Simulation summary

Crystal & Symmetry & Case & Method & Volume per atom [Å3/atom] \\
\hline
HfNiGe$_2$ & Pmc2$_1$, #26 & +1% biaxial strain in the (001) plane & DFT (PBE) & 16.7 \\